MoSbAs in C2/m, monoclinic by r2SCAN meta-GGA -> average of the 6 shortest interatomic distances from the Sb site 2.815 angstrom
ordered SbGaS<sub>2.5</sub>Se<sub>0.5</sub> in C2, monoclinic by HSE06 hybrid DFT -> average of the 6 shortest interatomic distances from the Sb site 2.959 angstrom
SbInSe<sub>2</sub> in Cm, monoclinic by r2SCAN meta-GGA -> average of the 6 shortest interatomic distances from the Sb site 2.907 angstrom
La<sub>6</sub>SbPSe<sub>4</sub> in C2/m, monoclinic by r2SCAN meta-GGA -> average of the 6 shortest interatomic distances from the Sb site 3.161 angstrom
ScSbO<sub>4</sub> in P2/c, monoclinic by r2SCAN meta-GGA -> average of the 6 shortest interatomic distances from the Sb site 1.998 angstrom
SbTeS in C2/m, monoclinic by DFT (PBEsol) -> average of the 6 shortest interatomic distances from the Sb site 2.950 angstrom
Na<sub>2</sub>SbInTe<sub>4</sub> in P2/m, monoclinic by r2SCAN meta-GGA -> average of the 6 shortest interatomic distances from the Sb site 3.075 angstrom
BaSbO3 in C2/m by r2SCAN meta-GGA -> average of the 6 shortest interatomic distances from the Sb site 2.127 angstrom
ordered GaSbTe<sub>2.5</sub>Se<sub>0.5</sub> in Cm, monoclinic by r²SCAN+D3(BJ) -> average of the 6 shortest interatomic distances from the Sb site 3.051 angstrom